DFT results

Co₃La₂ (Cmce, #64), +2.4% [001] uniaxial strain, lateral dimensions fixed by r2SCAN+rVV10 → magnetic moment 0.5 μB/atom
KBaFe4As4 (C2/m), +0.75% biaxial strain in the (100) plane by GGA-PBEsol → magnetic moment 0.2 μB/atom
Co₄ZrSrAs₄ (C2/m, #12), antiferromagnetic order between adjacent (110) planes by GGA-PBE → magnetic moment 0.0 μB/atom
VNbO4 (Pmma), +1.5% uniaxial strain along [010] by GGA-PBE → magnetic moment 0.3 μB/atom
NaNi2 (Fd-3m) by GGA-PBEsol (remark: doubtful) → magnetic moment 0.1 μB/atom
In₂CuCo₃ (P-6m2, #187), external pressure of 12 GPa by GGA-PBEsol → magnetic moment 0.5 μB/atom
TlFeOF₃ (P2₁, #4) by PBE+U → magnetic moment 0.0 μB/atom
VTiHf₂N₄ (Cmmm, #65), under biaxial strain of -1% in the (001) plane by LDA → magnetic moment 0.1 μB/atom
B20 manganese monosilicide (P2₁3, #198), under uniaxial strain of +1.6% in the [111] direction by GGA-PBEsol → magnetic moment 0.5 μB/atom [experimental value: unstrained MnSi (B20, P213): saturation moment per atom = 0.2 μB (spontaneous moment per Mn; helimagnetic in zero field)]
Cu₂OSe (P-6m2, #187), external pressure of 6 GPa by PBE+D3(BJ) → magnetic moment 0.0 μB/atom
Hg3Ni2Sb3 (Pn-3m) by GGA-PBE → magnetic moment 0.0 μB/atom
VWNb₂O₈ (Pmmm, #47) by GGA-PBE → magnetic moment 0.2 μB/atom
Ga₂Fe₃Mn₃ (C2/m, #12), under biaxial strain of +1.6% in the (010) plane by GGA-PBEsol → magnetic moment 1.2 μB/atom
NdAuPb (P63/mmc) by GGA-PBE → magnetic moment 1.3 μB/atom
Ga₈Pt₃Gd₃ (Immm, #71) by PBE+U → magnetic moment 1.5 μB/atom
MnGeO4 (Cmmm), +1.5% shear strain between [001] and [010] by GGA-PBE → magnetic moment 0.0 μB/atom